Task: estimate the DFT-r2SCAN result for cubic Au3Cd4 (I-43d).
Answer: formation energy -0.17 eV per atom